First-principles data

hybrid DFT (HSE06) predicts that Tm on the Sc site in ScAl$_{7}$N$_{8}$ (#8) has a free-to-bound emission linewidth at 300 K (electron capture in charge state +1) of 0.59 eV.
r2SCAN+rVV10 with HSE06 band edges predicts that Ni on the In site in cubic indium monophosphide (#216) has a free-to-bound emission linewidth at 300 K (electron capture in charge state 0) of 0.25 eV.